A sheet of SiSb2Te4 [R-3m] (2 layers) was studied in optPBE-vdW, where its IP equals 4.79 eV.
a Rb3HCl2(11-20) slab [P-3m1] (9.0 Å thin film) was studied in HSE06, where its IP equals 4.46 eV.